DFT results

VFeAs₂ in Pmc2₁, orthorhombic by r²SCAN -> field gradient Vzz (V) -3.09 ×10²¹ V/m², field gradient's asymmetry (V) 0.62, quadrupole coupling size (V) 3.89 MHz, highest NQR line (V) 0.800 MHz, field gradient Vzz (Fe) -2.49 ×10²¹ V/m², field gradient's asymmetry (Fe) 0.40
In<sub>3</sub>AsSe<sub>3</sub> in Cm, #8 by r²SCAN+rVV10 -> field gradient Vzz (As) 3.51 ×10²¹ V/m², field gradient's asymmetry (As) 0.95, quadrupole coupling size (As) 26.4 MHz, highest NQR line (As) 15.0 MHz
Cs<sub>3</sub>Ag<sub>2</sub>PbBr<sub>9</sub> in P-3m1, #164 by r²SCAN+rVV10 -> field gradient Vzz (Ag) -0.09 ×10²¹ V/m², field gradient's asymmetry (Ag) 0.00, field gradient Vzz (Pb) 0.82 ×10²¹ V/m², field gradient's asymmetry (Pb) 0.00
Ca2LaNi3Pt6 in R-3m by r²SCAN -> field gradient Vzz (Ca) -0.19 ×10²¹ V/m², field gradient's asymmetry (Ca) 0.00, quadrupole coupling size (Ca) 0.187 MHz, highest NQR line (Ca) 0.040 MHz, field gradient Vzz (La) 9.57 ×10²¹ V/m², field gradient's asymmetry (La) 0.00
TaPd<sub>3</sub>Au<sub>2</sub> in Cmmm, #65 by r²SCAN -> field gradient Vzz (Ta) 4.55 ×10²¹ V/m², field gradient's asymmetry (Ta) 0.53, quadrupole coupling size (Ta) 349 MHz, highest NQR line (Ta) 72.5 MHz
Ruddlesden-Popper Ba<sub>3</sub>Zr<sub>2</sub>S<sub>7</sub> in I4/mmm, #139 by r²SCAN+rVV10 -> field gradient Vzz (Zr) -1.31 ×10²¹ V/m², field gradient's asymmetry (Zr) 0.00, quadrupole coupling size (Zr) 5.57 MHz, highest NQR line (Zr) 1.67 MHz
TlPd<sub>2</sub>F<sub>8</sub> in C2/c, #15 by r²SCAN -> field gradient Vzz (Tl) 16.0 ×10²¹ V/m², field gradient's asymmetry (Tl) 0.57
Ca<sub>3</sub>Bi<sub>2</sub>O in Cmcm, #63 by r²SCAN+rVV10 -> field gradient Vzz (O) 1.04 ×10²¹ V/m², field gradient's asymmetry (O) 0.96, quadrupole coupling size (O) 0.642 MHz, highest NQR line (O) 0.171 MHz
IrO3 in P6322 by r²SCAN -> field gradient Vzz (O) 7.40 ×10²¹ V/m², field gradient's asymmetry (O) 0.04, quadrupole coupling size (O) 4.58 MHz, highest NQR line (O) 1.37 MHz
Ba<sub>3</sub>Sr<sub>3</sub>As<sub>2</sub>P<sub>4</sub> in P-62m, #189 by r²SCAN+rVV10 -> field gradient Vzz (P) 12.9 ×10²¹ V/m², field gradient's asymmetry (P) 0.00
C<sub>6</sub>H<sub>4</sub>BF<sub>3</sub>N<sub>2</sub>Se in P-1, #2 by r²SCAN+rVV10 -> field gradient Vzz (B) 0.28 ×10²¹ V/m², field gradient's asymmetry (B) 0.18, quadrupole coupling size (B) 0.276 MHz, highest NQR line (B) 0.139 MHz, field gradient Vzz (Se) 48.1 ×10²¹ V/m², field gradient's asymmetry (Se) 0.67
ZnGa<sub>2</sub>Se<sub>2</sub>S<sub>2</sub> in C2, #5 by r²SCAN -> field gradient Vzz (S) -10.4 ×10²¹ V/m², field gradient's asymmetry (S) 0.46, quadrupole coupling size (S) 17.4 MHz, highest NQR line (S) 9.01 MHz
Rb<sub>2</sub>PbGeI<sub>6</sub> in Fm-3m, #225 by r²SCAN+rVV10 -> field gradient Vzz (Rb) 0.00 ×10²¹ V/m², field gradient Vzz (Pb) 0.00 ×10²¹ V/m², field gradient Vzz (Ge) 0.00 ×10²¹ V/m², field gradient Vzz (I) 40.2 ×10²¹ V/m², field gradient's asymmetry (I) 0.00, quadrupole coupling size (I) 669 MHz
MnIn<sub>12</sub> in Im-3, #204 by r²SCAN -> field gradient Vzz (Mn) 0.00 ×10²¹ V/m², field gradient Vzz (In) 3.65 ×10²¹ V/m², field gradient's asymmetry (In) 0.69, quadrupole coupling size (In) 68.1 MHz, highest NQR line (In) 10.9 MHz
FeNi<sub>9</sub>In<sub>2</sub> in P4/mmm, #123 by r²SCAN -> field gradient Vzz (Fe) 0.03 ×10²¹ V/m², field gradient Vzz (In) 0.39 ×10²¹ V/m², field gradient's asymmetry (In) 0.00, quadrupole coupling size (In) 7.25 MHz, highest NQR line (In) 1.21 MHz
YMnAlO<sub>5</sub> in Pbam, #55 by r²SCAN+U -> field gradient Vzz (Y) 4.27 ×10²¹ V/m², field gradient's asymmetry (Y) 0.88, field gradient Vzz (Mn) -2.05 ×10²¹ V/m², field gradient's asymmetry (Mn) 0.27, quadrupole coupling size (Mn) 16.3 MHz, highest NQR line (Mn) 4.83 MHz